{"compound": "PtPd2As", "space_group": "#63", "method": "r²SCAN", "avg. Im ε_inter for λ from 800 to 2500 nm": 36}
{"compound": "Mg2GaSi", "space_group": "Amm2", "method": "r²SCAN", "plasma frequency [eV]": 4.85, "RMS Fermi velocity [×10⁵ m/s]": 10.5, "λ × ρ_0 [×10⁻¹⁶ Ω m²]": 22.5, "ħω_p,min [eV]": 4.00, "maximum Drude plasma frequency [eV]": 6.03, "resistivity–mean free path product along the best axis [×10⁻¹⁶ Ω m²]": 15.8}
{"compound": "Rh2CuSb", "space_group": "I4/mmm", "method": "r²SCAN", "average atomic basin volume of rhodium from Bader analysis [Å³]": 15.8, "average atomic basin volume of copper from Bader analysis [Å³]": 10.9, "average atomic basin volume of antimony from Bader analysis [Å³]": 15.8}
{"compound": "Sn3Y8Te4S", "space_group": "#166", "method": "r2SCAN+rVV10", "bulk resistivity times mean free path along the axis where the product is largest [×10⁻¹⁶ Ω m²]": 31.7}
{"compound": "RuCdBa3O6", "space_group": "#167", "method": "r²SCAN", "dE_g/dP [meV/GPa]": -10.7, "calculated ∂E_g/∂(ln V) [eV]": 1.11, "calculated slope of the minimum direct gap vs. ln(V/V_0) [eV]": 0.99, "volume scaling exponent of the magnetic moment": 0.09, "bulk modulus −V(∂P/∂V) [GPa]": 104}
{"compound": "Sc4Y15La", "space_group": "#123", "method": "r²SCAN", "number of electrons in occupied 5d states per La atom": 2.6, "barycentre of the filled part of the La 5d band referenced to the Fermi energy [eV]": -1.09, "number of electrons in occupied 4f states per La atom": 0.1, "barycentre of the filled part of the La 4f band referenced to the Fermi energy [eV]": -0.60, "number of electrons in occupied 4d states per Y atom": 2.1, "barycentre of the filled part of the Y 4d band referenced to the Fermi energy [eV]": -0.99}
{"compound": "AlGa4Ag3Sr2", "space_group": "#115", "method": "r²SCAN", "unsigned quadrupole coupling constant (QCC) of Al [MHz]": 3.46, "position of the highest-frequency peak in the aluminum NQR spectrum [MHz]": 1.04}
{"compound": "MgP4O6Cl10", "space_group": "#2", "method": "HSE", "calculated minimum direct energy gap [eV]": 5.49, "calculated band gap in the presence of spin-orbit coupling [eV]": 5.48}
{"compound": "NpOCl", "space_group": "#166", "method": "r2SCAN+rVV10", "number of electrons in occupied 6d states per Np atom": 1.3, "occupied Np 6d band center relative to the valence band maximum [eV]": -5.23, "number of electrons in occupied 5f states per Np atom": 4.2, "occupied Np 5f band center relative to the valence band maximum [eV]": -0.35, "number of electrons in occupied 2p states per O atom": 4.7, "occupied O 2p band center relative to the valence band maximum [eV]": -4.93}
{"compound": "GdCmV2O8", "space_group": "#119", "method": "r²SCAN", "number of electrons in occupied 5f states per curium atom": 7.1, "mean energy of filled Cm 5f states referenced to the top of the valence band [eV]": -0.44, "number of electrons in occupied 3d states per V atom": 2.9, "occupied V 3d band center relative to the valence band maximum [eV]": -3.73, "number of electrons in occupied 2p states per O atom": 4.8, "occupied O 2p band center relative to the valence band maximum [eV]": -2.70}
{"compound": "(NH3OH)2TiF6·2H2O", "space_group": "P21/c", "method": "r2SCAN+U+rVV10 shifted to the HSE06 gap", "direct absorption edge (α = 1 μm⁻¹) [eV]": 5.96, "calculated energy difference ΔE (absorption onset minus band gap) [eV]": 0.10, "direct absorption edge (α = 10 μm⁻¹) [eV]": 7.36, "coefficient of direct absorption for 589 nm light [per μm]": 0.00, "limiting efficiency of a 0.5-micrometre-thick solar cell based on the direct absorption spectrum [%]": 0.0}
{"compound": "CeSi", "space_group": "Pnma", "method": "r²SCAN", "local magnetic moment on Ce [μB]": 1.09}
{"compound": "LaIn2Sb2", "space_group": "Cmcm", "method": "r2SCAN+rVV10", "EFG V_zz (La) [×10²¹ V/m²]": 6.00, "η_Q(La)": 0.39, "unsigned quadrupole coupling constant (QCC) of La [MHz]": 29.9, "position of the highest-frequency peak in the lanthanum NQR spectrum [MHz]": 6.31}
{"compound": "Hf2AsS2", "space_group": "R-3m", "method": "r2SCAN+rVV10", "lightness in the CIE L*a*b* color space": 59, "color coordinate a*": 10, "CIELAB b* (+ yellow, − blue)": 0.00, "C* (CIELAB color)": 10}
{"compound": "Ag3SrGe", "space_group": "#129", "method": "r²SCAN", "interband contribution to ε_2 at 3 eV": 6.4, "interband contribution to ε_2 at 5 eV": 3.8}
{"compound": "KH2C10O8S4", "space_group": "#2", "method": "r²SCAN", "elastic constant C44 [GPa]": 12.9, "elastic constant C55 [GPa]": 16.6, "elastic constant C66 [GPa]": 9.7, "elastic constant C14 [GPa]": -4.0, "elastic constant C15 [GPa]": -6.4, "elastic constant C16 [GPa]": 5.6}